Q: What does DFT (PBEsol) give for the band of the O-H stretch of weakly hydrogen-bonded OH bonded to Hf and Si (one mode per cell) at the reacting site after the step Ge-O-H* + Hf(NMe2)4 → Ge-O-Hf(NMe2)3* + HNMe2 (earlier: GeCl4 binds at O-H and loses Cl as HCl, then H2O replaces the grafted group's Cl with OH, releasing HCl (three times)) on low-cristobalite SiO2(101) (single-silanol coverage: 4.9 nm⁻²) (slab model with a cell area of 1.6 nm²) (remark: not checked against measurements; the product may have lower forms; rough, from few k-points)?
A: The IR band intensity per simulation cell (sum over both field directions parallel to the surface) is 370 km/mol.

Task: estimate the rev-vdW-DF2 result for (CH3)3CNH2 on the Ru(0001) surface at a hexafluoroacetylacetonate precoverage of 1.3 nm⁻² (1.59 nm² cell, hfac: hexafluoroacetylacetonate) (remark: this method missed its lab check on clean surfaces; the clean surface's cell may differ in width).
Answer: adsorption energy relative to that on the clean surface (positive = destabilized) -0.63 eV